First-principles data

* Zr2CuP2 [P6_3/mmc]: PBEsol θ_D from elastic constants 457.9 K
* Ag4Pb2Se3S3 [Cm], 1 + 1 superlattice: MACE-MPA-0 (machine-learned potential) θ_D from elastic constants 124.5 K
* TiNi2SiGe [I4mm], 1 + 1 superlattice: MACE-MPA-0 (machine-learned potential) θ_D from elastic constants 470.2 K
* Mg2RuAg [P4/mmm]: HSE06 θ_D from elastic constants 381.3 K
* Sc2AgCu [Cmcm]: MACE-MPA-0 (machine-learned potential) θ_D from elastic constants 308.9 K
* Ti2MgZnGa2 [P-3m1], 2 + 2 superlattice: PBEsol θ_D from elastic constants 468.6 K
* NdPt2SiGe [I4mm], 1 + 1 superlattice: MACE-MPA-0 (machine-learned potential) θ_D from elastic constants 217.6 K
* CoPdPt6Si2Ge2 [Pm], 1 + 1 superlattice: PET-OMat-S (machine-learned potential) θ_D from elastic constants 204.2 K